Task: estimate the MACE-MPA-0 (machine-learned potential) result for PdPtGe2 (Pmn21) (remark: without LO-TO splitting).
Answer: highest-frequency Γ mode without LO–TO splitting 216 cm^-1

Task: estimate the DFT-PBEsol result for In3NAsSb (P3m1) (+1.6% biaxial strain in the (0001) plane, other dimensions held).
Answer: mean density of states in a window of roughly ±0.4 eV centred on E_F 0.153 states/eV per atom, strain energy per atom 4.864 meV/atom and average in-plane stress (σ_xx + σ_yy)/2 (tensile > 0) 1.824 GPa

Task: estimate the DFT-r2SCAN result for zirconium germanate (P4/mmm, No. 123).
Answer: frequency of the lowest Γ-point optical mode (negative values denote imaginary frequencies) -540.3 cm^-1

Task: estimate the PBE+D3(BJ) result for Sc3B5N8 (P3m1, No. 156).
Answer: cell volume per atom 9.9 Å^3/atom

Task: estimate the DFT (LDA) result for LiSbS2 (Pmmm, No. 47).
Answer: enthalpy of formation -0.61 eV per atom

Q: What does DFT (LDA) give for Ta5MoC3N3 (P3m1) (+1% uniaxial strain along [11-20])?
A: The mean density of states in a window of roughly ±0.4 eV centred on E_F is 0.353 states/eV per atom, the strain energy per atom is 1.903 meV/atom and the tension-positive uniaxial stress is 5.525 GPa.

Task: estimate the DFT-PBEsol result for titanium trialuminide (I4/mmm, No. 139) (lattice fixed to that of CuAl3).
Answer: in-plane ρ_0 × λ (⊥ c) 13.85 10⁻¹⁶ Ω m² and ρ_0 × λ (∥ c) 11.05 10⁻¹⁶ Ω m²

Task: estimate the DFT (LDA) result for Al2PSb (R3m) (+0.5% biaxial strain in the (0001) plane).
Answer: cell volume per atom 24.2 Å^3/atom